According to r²SCAN+rVV10, an oxygen vacancy near the a-SiO₂/β-Ga₂O₃(2̄01) interface (0.4 Å into the amorphous SiO2 from interface 1, total charge 0, reaction: the O vacancy + H2 → 2 H on its cations) (remark: one path at one site in one model; not checked against measurements) has an energy of the initial state relative to the neutral site alone and H2 in the gas of 0.22 eV, an energy of the transition state relative to the neutral site alone and H2 in the gas of 0.67 eV and an energy of the final state relative to the neutral site alone and H2 in the gas of -2.28 eV.